Simulation summary

compound, symmetry, case, observed, functional, remark, result
rhombohedral Ge5Si3, R3m, "B-for-Si substitution (B_Si) (site 1 of 3), 1 in 12", -, PET-MAD-S 1.6 (machine-learned potential), -, ΔE_sub 0.71 eV
monoclinic Hf3S2Se2Te2, C2/m, -, -, DFT-LDA, "doubtful: the average over energy may be far from the value at the Fermi level itself, and can even change the other way", electronic density of states near the Fermi level (within about 0.2 eV) 0.116 states/eV per atom
rhombohedral Sn2SSe, R-3m, "(11-20)-oriented surface, 8.3 Å film", -, optB86b-vdW, -, electron affinity 3.93 eV
W2TaS6, -, atomically thin sheet, -, GGA-PBEsol, -, electronic density of states near the Fermi level (within about 0.4 eV) 0.348 states/eV per atom
rhombohedral ZnCd3Te3S, R3m, -, -, HSE06@PBE, -, computed band gap E_g 1.44 eV
rhombohedral AlInO3, R3c, -, -, r2SCAN meta-GGA, doubtful: it includes the strain energy of another functional's geometry, ΔE_f -2.50 eV per atom
hexagonal Al6YLa, P-6m2, -, -, SevenNet-l3i5 (machine-learned potential), -, shear modulus (VRH average) 17.20 GPa; Young's modulus (Voigt–Reuss–Hill average) 47.60 GPa; highest Γ-point phonon frequency of the simulation cell 290.1 cm⁻¹; ΔE_mix vs. P63/mmc YAl3 and P63/mmc LaAl3 16.05 meV per atom; Poisson's ratio (Voigt–Reuss–Hill average) 0.384; longitudinal sound velocity v_l (polycrystalline) 4.874 km s⁻¹
orthorhombic ZrHfSi2O8, C222, -, -, HSE06 hybrid DFT, -, computed band gap E_g 5.25 eV
rhombohedral Si2GeSn, R3m, -, -, r2SCAN meta-GGA, -, volume 24.2 A^3/atom
monoclinic Ge2STe, Cm, "(010)-oriented surface, 10.1 Å film", -, revPBE, -, ionization potential (IP) 4.73 eV
trigonal WMo2O9, P-3m1, -, -, PET-OMAD-S (machine-learned potential), -, Debye characteristic temperature from elastic data 655.5 K
NaAuO2, C2/m, "(100) surface, 6.0 Å film", -, DFT-LDA, -, electron affinity 5.02 eV
cubic Ge5As3, Pm-3m, "neutral As on the Ge site (As_Ge) (next to 6 Ge), 32-atom cell", -, GGA-PBE, -, electronic density of states near the Fermi level (within about 0.4 eV) 0.429 states/eV per atom
SrZn2As2, P-3m1, "(11-20) surface, 8.5 Å film", -, GGA-PBE, -, surface energy 0.53 J m⁻²
PbSiGe10, P1, -, -, GGA-PBEsol, -, computed band gap E_g 0.00 eV
Hf2Sn2Se3STe4, -, sheet, -, GGA-PBEsol, -, ΔE_f -0.59 eV per atom
fcc Ni, -, "(001)-oriented surface, 5.3 Å film", Ni (Fm-3m): mean surface energy = 2.28 J/m², GGA-PBE, -, surface energy 2.25 J m⁻²
tetragonal In2PAs, P-4m2, -, -, GGA-PBE, -, length of lattice vector a 4.299 angstrom; c lattice constant 6.074 angstrom
AlPO4, I-4, "(100) surface, 10.1 Å film", -, GGA-PBE, -, electron affinity 4.39 eV
LiGaTaS4, Imma, -, -, GGA-PBEsol, -, volume 19.1 A^3/atom
monoclinic Hf3SSe2Te3, Cm, -, -, rev-vdW-DF2, doubtful: it includes the strain energy of another functional's geometry, ΔE_f -1.13 eV per atom
hexagonal SnCu3, P63/mmc, "Sb-for-Sn substitution (Sb_Sn), 1 in 6", -, GGA-PBEsol, doubtful, ΔE_sub 0.32 eV
Ga4Te2SeS, P3m1, -, -, PET-OMAD-S+D3(BJ) (machine-learned potential), -, volume 24.7 A^3/atom
rock-salt ZrN, -, "(110)-oriented surface, 11.4 Å film", -, GGA-PBE, -, average nearest-neighbor distance 2.223 angstrom; vertical distance between the film's topmost and bottommost nuclei 9.557 angstrom; closest atom–atom distance 2.168 angstrom